First-principles data

Ti2CoAl3 (P-4m2)
functional: r²SCAN
modulus of elasticity in shear: 86 GPa
Young's modulus: 210 GPa

BaSr3Be4F16 (P-4), (001) surface
functional: r²SCAN
surface energy per unit area: 0.5 J m⁻²

ScCoP (Pnma, #62)
functional: r²SCAN
modulus of elasticity in shear: 102 GPa
Young's modulus: 252 GPa

BaAuSi (P63/mmc), neutral Ba vacancy, Ba-rich
functional: r²SCAN
formation energy: 3.8 eV

Co2GeSi (P21), compare: mixture
functional: GGA-PBEsol
PBEsol equilibrium volume: 11.22 Å³ per atom
PBEsol formation energy: -0.489 eV per atom

La22EuThCu24Bi32 (I-4, #82)
functional: r²SCAN+rVV10
modulus of elasticity in shear: 47 GPa
Young's modulus: 116 GPa

normal spinel MgAl2O4
functional: r²SCAN+rVV10
density: 3.60 g/cm^3
energy above the lowest-energy combination of other phases: -33 meV per atom
atomization energy per atom: 6.26 eV per atom
measured: density = 3.58 g/cm³ (293 K), cohesive energy = 6.101 eV per atom

Sr23HgSi8O40 (P4)
functional: HSE06
theoretical E_gap: 4.6 eV